| Compound | Space group | Case | Method | Remark | Result |
|---|---|---|---|---|---|
| triclinic C$_{4}$N$_{5}$S$_{3}$ | P-1 | at 1.5 gigapascals | r2SCAN | - | density of states within about 0.4 eV of the Fermi level 0.166 states/eV per atom |
| LuInO3 | R3c | - | r2SCAN | doubtful | hole mass (harmonic mean over directions) 1.910 m_e |
| Pb5Si4C3 | Pm | at 2 GPa | r2SCAN | - | theoretical band gap 0.0 eV |
| tetragonal Mn$_{4}$CoAl$_{5}$ | P4/mmm | - | AM05 | - | net moment 0.9 μB/atom |
| tetragonal Mn$_{2}$AlPt | P4/mmm | - | PBEsol | not the ground state | elastic constant C12 179.9 GPa; elastic constant C13 131.3 GPa; elastic constant C33 279.8 GPa; elastic constant C44 130.8 GPa; largest spin moment on one atom 2.456 μB; Poisson's ratio (Hill average) 0.301 |
| TaMo2 | P63/mmc | - | r2SCAN | - | volume 17 Å³/atom |
| monoclinic WTaMoCo$_{5}$ | Cm | - | PET-OMat-S (machine-learned potential) | - | shear modulus (Hill average) 85.18 GPa; Young's modulus (Hill average) 228.4 GPa; Poisson's ratio (Hill average) 0.341; longitudinal speed of sound in a polycrystal 5.323 km/s; transverse speed of sound in a polycrystal 2.615 km/s; elastic Debye temperature 375.8 K |
| LiSeO2F | P21/m | - | PBEsol | - | volume 13 Å³/atom |
| NbWMo | Cmme | at 16 GPa | SCAN | - | theoretical band gap 0.0 eV |
| rhombohedral CoPd | R-3m | at 12 gigapascals | PBEsol | - | volume 12 Å³/atom |
| SnGeO2 | Pc | -0.5% biaxial strain in the (010) plane | DD-RSH-CAM | - | theoretical smallest direct gap 3.238 eV; median energy of the optical transitions 5.968 eV |
| orthorhombic Zr$_{4}$NO | Pmmm | - | MS-B86bl | - | density of states within about 0.4 eV of the Fermi level 0.476 states/eV per atom |
| 2H-NbS2 | P63/mmc | -1% uniaxial strain along [11-20] | PBEsol+DMFT | - | largest lasting moment of a d shell in the paramagnet 0.249 μB; largest instantaneous moment of a d shell 1.690 μB; mass enhancement of the quasiparticles 1.163 |
| cubic CaGeTe$_{2}$ | Fd-3m | - | WC | - | theoretical band gap 1.7 eV |
| trigonal GeSi$_{2}$ | P-3m1 | (0001)-plane biaxial strain: -2.4% | GFN1-xTB (tight binding) | - | volume 22 Å³/atom |
| tetragonal Hf$_{2}$Ir$_{2}$Co$_{2}$InGa | P-4m2 | - | PET-OMat-S (machine-learned potential) | - | elastic constant C44 91.47 GPa; Poisson's ratio (Hill average) 0.352; longitudinal speed of sound in a polycrystal 4.282 km/s; transverse speed of sound in a polycrystal 2.048 km/s; elastic Debye temperature 273.5 K |